DFT results

NpSeO₅ in P2₁/m, monoclinic, two-dimensional structure, 1 layer thick / HISS / highest spin moment of any atom: 0.823 Bohr magnetons
Ag₂Pt₃ in P-3m1, trigonal / HSE06 hybrid DFT / average DOS within approximately ±0.2 eV of the Fermi level: 0.485 states/eV per atom